indium aluminum antimonide (InAlSb2) (space group #160)
functional: HSE06
remark: without LO-TO splitting
highest-frequency Γ mode without LO–TO splitting: 323 cm^-1